Simulation summary

According to DFT-r2SCAN, vacancy-ordered double perovskite SnCs₂I₆ has a net moment of 0.00 μB per atom.

According to DFT-PBE, orthorhombic VPO₄ (space group No. 63) has an energy of formation of -2.21 eV per atom.

According to r2SCAN+U, NiFeOF3 (space group P-421m) has a largest altermagnetic splitting of 0.30 eV, a mean altermagnetic splitting of 0.058 eV and a lead of the best altermagnetic order over the best other of 1.3 meV per magnetic atom.

According to DFT-r2SCAN, Sc2RhAl3 (space group P63/mmc) has a density of 4.43 g/cm³, an energy above competing phases of -30 meV/atom, a cohesive energy of 4.86 eV/atom and a states at Fermi level of 0.32 per eV per atom.

At the DFT-r2SCAN level, SnMgYb (space group No. 62) shows a volume of 26.0 Å³ per atom.

At the HSEsol level, Sn₂RbCsI₆ (space group No. 6) shows an energy of formation of -0.98 eV per atom.

According to r2SCANh, Mg₃Cd₃B₄O₁₂ (space group No. 146) has a theoretical band gap of 4.05 eV.

At the DFT-r2SCAN level, BaLiI₂Br (space group No. 63) shows a volume of 36.8 Å³ per atom.

According to DFT-HSE06, AlScBa₂Te₅ (space group No. 36) has a theoretical band gap of 1.65 eV.

At the DFT-r2SCAN level, Cu₂K₂TeO₆ (space group No. 12) shows a density of 4.53 g/cm³, an energy above competing phases of 13 meV/atom and a cohesive energy of 3.87 eV/atom.

At the r2SCAN+U level, Zr₂CoCa₂O₇ (space group No. 15) shows a net moment of 0.00 μB per atom.

According to DFT-r2SCAN, Ba2CaWO6 (space group Fm-3m) has an energy of formation of -3.07 eV per atom.

According to DFT-PBE, Fe₃LiO₅ (space group No. 9) has a volume of 12.8 Å³ per atom.

At the an optimally tuned hybrid with PBEsol's permittivity level, AgHoSe₂ (space group No. 113) (permittivity: PBEsol) (remark: 4f levels left out) shows a theoretical band gap of 2.12 eV.

At the DFT-r2SCAN level, LaTiGe (space group P4/nmm) shows an energy of formation of -0.73 eV per atom.

According to DFT-r2SCAN, Al₂Cu₅BaGe (space group No. 63) has a density of 6.20 g/cm³, an energy above competing phases of 170 meV/atom, a cohesive energy of 3.78 eV/atom and a states at Fermi level of 0.41 per eV per atom.

At the r2SCAN+rVV10 level, RbCsO (space group No. 11) shows a density of 4.68 g/cm³ and an energy above competing phases of 20 meV/atom.

At the DFT-r2SCAN level, MnCu2Be (space group Fm-3m) shows an energy of formation of 0.00 eV per atom.

According to DFT-r2SCAN, CaCdSe₂O₆ (space group No. 14) has a theoretical band gap of 4.35 eV.

At the r2SCAN+rVV10 level, AlKCs₂As₂ (space group No. 72) shows an energy of formation of -0.70 eV per atom.

At the DFT-PBE level, Hg₂AsCl₂ (space group No. 12) shows a net moment of 0.00 μB per atom.

At the DFT-PBE level, CaBa₃Se₄ (space group No. 164) shows a net moment of 0.00 μB per atom.

At the DFT-r2SCAN level, NiCoP (space group No. 62) shows an energy of formation of -0.44 eV per atom.

At the r2SCAN+U level, Fe4Mo3O13 (space group P1) shows a largest atomic moment of 3.32 μB, a magnetisation of 0.00 T and a lead of parallel spins over the best other order of -11 meV per magnetic atom.

At the DFT-r2SCAN level, Be₃V₂B (space group No. 63) shows a density of 4.34 g/cm³, an energy above competing phases of 87 meV/atom, a cohesive energy of 4.85 eV/atom and a states at Fermi level of 0.53 per eV per atom.

According to r2SCAN+rVV10, Sr4BiBr5 (space group Immm) has an energy of formation of -2.07 eV per atom.

At the r2SCAN+U+rVV10 level, Ni₂CdO₄ (space group No. 141) shows a net moment of 0.29 μB per atom.

According to r2SCAN+U, CrNaF₄ (space group No. 14) has a density of 3.36 g/cm³ and an energy above competing phases of 10 meV/atom.

At the rev-vdW-DF2 level, Ti2IrH2 (space group I4/mmm) shows a density of 9.47 g/cm³, an energy above competing phases of -10 meV/atom and a states at Fermi level of 0.54 per eV per atom.

According to r2SCAN+rVV10, VCuCs₂S₄ (space group No. 70) has an energy of formation of -1.25 eV per atom.

According to DFT-r2SCAN, CuRhTiO4 (space group Imma) has a net moment of 0.00 μB per atom.

According to DFT-r2SCAN, ThMnZnGe2 (space group P42/mmc) has a largest atomic moment of 3.62 μB, a magnetisation of 0.00 T, a size of the spin polarisation at Fermi level of 0.0 % and a lead of parallel spins over the best other order of -40.1 meV per magnetic atom.